Computed values

Formula & Space group & Case & Theory & Remark & Result \\
\hline
reaction Ni(dmap)2(g) + 2/3 Si3H8(g) → NiSi2(s) + 2 CH3N(CH3)CH2C(CH3)O(g) + 11/3 H2(g) & - & dmap: 1-dimethylamino-2-propoxide & optB88-vdW//rev-vdW-DF2 & this method missed its lab check, putting depositions too far uphill & electronic energy of reaction -0.12 eV; reaction Gibbs energy at 200 °C with all gaseous species at partial pressures of 1 bar -3.33 eV; reaction Gibbs energy at 300 °C with all gaseous species at partial pressures of 1 bar -3.90 eV; reaction Gibbs energy at 400 °C with all gaseous species at partial pressures of 1 bar -4.48 eV \\
amorphous InGaZnO4 (cooled at 270 K/ps) & - & 96 O atoms, defect-free, quenched sample 3 & r2SCAN & not checked against measurements; a learned potential made the glass & initial-state ΔBE(O 1s), avg. of the 3 atoms bonded to 1 In + 2 Zn vs. avg. of all O -1.06 eV \\
thermally activated ALD of Ir on the (111) face of iridium by dosing (EtCp)Ir(1,3-CHD) and then H$_{2}$ & - & doses: 10 Pa for 2 s then 100 Pa for 10 s, with 5 s purges, chd: 1,3-cyclohexadiene & a mean-field microkinetic model on optB88-vdW//rev-vdW-DF2 (worse than guessing on published processes) & this model missed its lab check; the model has no sink for the precursor's carbon, so any that stays limits growth; self-limited growth, with solid C favoured & net number of Ir atoms deposited per unit area per cycle at 400 °C 1.3 atoms/nm² \\
gaseous OF & - & name: oxygen monofluoride & PBE0-D3(BJ)//ωB97X-D3(BJ) & not checked against measurements & vertical IP 12.98 eV; EA_v 1.61 eV; vertical detachment energy (VDE) of the anion 2.38 eV \\
molybdenite (molybdenum disulphide) & P6$_{3}$/mmc, no. 194 & Au$_{\mathrm{Mo}}$ & r2SCAN+rVV10 & the spin is unsure & unpaired electron count at charge +1 0.0; unpaired electron count at charge 0 1; Au local moment for q = 0 (PAW sphere) 0.04 Bohr magnetons \\
amorphous SiO$_{2}$ film surface with an areal OH density of 4.1/nm² & - & reaction CCTBA → Co2(CO)5(C6H10)* + CO (CCTBA = dicobalt hexacarbonyl tert-butylacetylene), 1.45 nm² cell & r2SCAN+rVV10 & one patch of a glass that a learned potential made; the saddle may be that of another motion; the slab has a lower form & Bader net atomic charge of the reacting O at the saddle point -1.50 e; Bader net atomic charge of the reacting Co at the saddle point 0.68 e; Bader net atomic charge of the reacting C at the saddle point 1.20 e \\
CF$_{2}$ on non-crystalline Al$_{2}$O$_{3}$ with 7.2 F per nm² & - & coverage 0.90 per nm², intact & r2SCAN+rVV10 & not checked against measurements; one small patch, and a learned potential made the glass; the surface is metastable, as it has a lower form; at best metastable, as a reacted form is lower in r2SCAN+rVV10 & adsorption energy E$_{ads}$ (negative = exothermic) -1.13 eV \\
gaseous SiH3(CH2Ph) & - & - & PBE0-D3(BJ) & - & dipole moment 0.57 D; HOMO level -6.84 eV; calculated E$_{LUMO}$ − E$_{HOMO}$ 6.52 eV; ZPVE 376.8 kJ/mol; entropy at 298 K and standard pressure 369 J/(mol K); harmonic vibrational frequency of the most intense IR band 920 cm⁻¹ \\
gas-phase atomization of CrH to Cr + H & - & - & B2GP-PLYP-D3(BJ)//ωB97X-D3(BJ) & not checked against measurements & BDE(0 K) 2.13 eV \\
tungsten disilicide (WSi$_{2}$) & I4/mmm, no. 139 & C11b structure, in shear on (013) along [100], other stresses relaxed & r2SCAN & this method missed its lab check & theoretical shear strength at the first true-stress peak 30.3 GPa; ratio of ideal shear strength to shear modulus 0.137 \\
Hf$_{5}$Al$_{3}$ & P6$_{3}$/mcm, no. 193 & - & rev-vdW-DF2 & not checked against measurements; has imaginary modes & Gibbs formation energy at 200 °C, harmonic phonons -0.279 eV/atom; Gibbs formation energy at 300 °C, harmonic phonons -0.278 eV/atom; Gibbs formation energy at 400 °C, harmonic phonons -0.277 eV/atom \\
gas-phase dissociative electron attachment e⁻ + SiF3(OiPr) → SiF2(OiPr) + F⁻ & - & - & ωB97M-V//ωB97X-D3(BJ) & not checked against measurements & 0 K thermochemical limit for the reaction 3.73 eV \\
rutile titania & - & Vac$_{\mathrm{O}}$, charge +1, spin 1/2, about Cs symmetry, nucleus: Ti with 5 O at 1.75 to 1.98 Å, 2.84 Å from the atom with the most spin & HSE06 & not checked against measurements; the defect's images may have set the spin's place; its structure isn't quite that of the measured centre & quadrupole coupling constant eQV_zz/h for titanium-47 50.0 MHz; η$_{EFG}$ 0.83 \\
SiBrCl$_{3}$ adsorbed on the Si-terminated TaSi$_{2}$(10$\bar{1}$2) surface & - & - & rev-vdW-DF2 & this method missed its lab check on binding energies & Gibbs adsorption energy within the harmonic approximation at 200 °C and 10 Pa 0.82 eV; Gibbs adsorption energy within the harmonic approximation at 300 °C and 10 Pa 1.06 eV; Gibbs adsorption energy within the harmonic approximation at 400 °C and 10 Pa 1.31 eV \\
amorphous In-Ga-Zn oxide (In:Ga:Zn = 3:2:1) & - & In atom (bonded to 6 O; 3.01 Å from the defect) at interstitial H (charge -1; as a hydroxyl; nearest metals Ga at 2.3 Å, Zn at 2.5 Å, Ga at 2.6 Å, In at 2.8 Å and In at 2.8 Å) & r2SCAN & such values missed their lab check, which had only other elements; a learned potential made the glass; metals trap two of the electrons, and in HSE06 such forms are almost never as stable as charge +1; includes a lasting rearrangement of the glass; the sign means little, as η is near 1 & ¹¹⁵In quadrupolar coupling constant C_Q -323 MHz; quadrupolar asymmetry 0.92 \\
amorphous SiN:H containing 20 at.% hydrogen (modeled as Si$_{44}$N$_{62}$H$_{26}$) & - & one HF molecule, at one cell's lowest site, centred 2.1 Å from the nearest atom of the undisturbed glass, closest contact H to N 1.70 Å & r2SCAN on r2SCAN+rVV10 geometries & not checked against measurements; the glass is a bond-switching model; for the intact gas, which may also react with the glass & E$_{sol}$ (vs. free gas, < 0 if bound) -0.54 eV \\
dissociation of an isolated C$_{2}$H$_{2}$ molecule into C$_{2}$H and H⁻ upon capture of a free electron & - & parent molecule: acetylene & PBE0-D3(BJ)//ωB97X-D3(BJ) & not checked against measurements & 0 K thermochemical limit for the reaction 5.05 eV \\
cyclic adsorbate cyclo[CH$_{2}$CH$_{2}$CH$_{2}$CH$_{2}$CH$_{2}$] on a Rh(111) slab & - & - & r2SCAN+rVV10//rev-vdW-DF2 & the same calculation in rev-vdW-DF2 missed its lab check on binding energies; the slab's lower magnetic state isn't used & Gibbs adsorption energy within the harmonic approximation at 200 °C and 10 Pa 0.32 eV; Gibbs adsorption energy within the harmonic approximation at 300 °C and 10 Pa 0.57 eV; Gibbs adsorption energy within the harmonic approximation at 400 °C and 10 Pa 0.81 eV \\
gas-phase dissociative ionization e⁻ + PH2(OMe) → PH(OMe)⁺ + H + 2 e⁻ & - & - & PBE0-D3(BJ)//ωB97X-D3(BJ) & not checked against measurements & 0 K thermochemical limit for the reaction 11.17 eV \\
Si–O bond cleavage in Si(OH)$_{3}$-OSiF$_{3}$ (a cluster model of SiO$_{2}$) by H$_{3}$PO$_{4}$ in aqueous solution & - & 3 further explicit waters, etchant at 1 mol/L, associative path & LC-ωPBE-D3(BJ)/SMD//B3LYP-D4 & this method missed its lab check & Gibbs free energy barrier at 25 °C (largest rise from the reactants or any preceding minimum) 69.1 kJ/mol; log10 of the Eyring rate constant per bond (s⁻¹) at 25 °C and 1 M etchant 0.7 \\
lanthanum hexaboride (LaB$_{6}$) & Pm$\bar{3}$m, no. 221 & r2SCAN structure & HSE06 + Boltzmann transport with a constant mean free path & not checked against measurements & transverse orbital magnetoresistance Δρ/ρ at Bλ = 100 T nm (averaged over three axes) 1.2 %; transverse orbital magnetoresistance Δρ/ρ at Bλ = 1000 T nm (averaged over three axes) 11 %; orbital magnetoresistance with field parallel to current (average of three axes, B times mean free path = 100 T nm) 1.3 %; orbital magnetoresistance with field parallel to current (average of three axes, B times mean free path = 1000 T nm) 11 % \\
transition state in the aqueous oxidation of the Si-H bond of Si(SiH3)3-H (a cluster model of silicon) by H2O2 with HCl & - & 3 further explicit waters, etchant at 1 mol/L, its parts already together, one-step oxidation; at this point: Si-O forms, H-O forms, Si-H breaks, O-O breaks and H transfer & B3LYP-D4/C-PCM & - & Si–H(leaving group) distance 1.574 Å; magnitude of the imaginary wavenumber 780 cm⁻¹; d(Si–O) of the forming bond 2.941 Å; ∠(forming bond, bond to LG) 11 deg \\
[WO$_{2}$F$_{3}$(H$_{2}$O)]- (solvent: water) & - & octahedral, singlet & ωB97M-V/SMD//B3LYP-D4 with 12 explicit outer waters & - & net IAO charge on the outer-sphere waters -0.10 e \\
TiN(001)/a-Al$_{2}$O$_{3}$/TiN(001) stack & - & Al atom (bonded to 4 O at 1.74 to 1.78 Å; 4.9 Å into the amorphous Al2O3 from the electrode's outer plane) in a stack & r2SCAN ΔSCF & atoms' shifts narrowly missed their lab check; one small model of the interface; the stack has a lower, rebuilt form; the shift's zero is unsure by a few tenths of an eV; the frozen core made Al's shifts 12% off in test molecules & Al 2p core-level shift with respect to the mean binding energy in a-Al$_{2}$O$_{3}$ 3–5.5 Å from the metal -0.44 eV \\